compound	symmetry	system	theory	Voronoi spin population of the atom [electrons]
4H-silicon carbide	P63mc	Ti-for-Si substitution complexed with a F-for-C substitution, 4H polytype, charge 0, spin 1/2, on the hexagonal site of Si and the quasi-cubic site of C, about Cs symmetry, nucleus: Si with 4 C at 1.86 to 1.91 Å, 3.09 Å from the atom with the most spin, mean of 2 alike	DD-PBE0 on HSE06 geometries	0.012